First-principles data

Formula & Space group & Case & Theory & Density of states within about 0.4 eV of the Fermi level [states/eV per atom] \\
\hline
SrCuO2 & Cmcm & W substituting for Cu, 12.5% W & rVV10 & 0.202 \\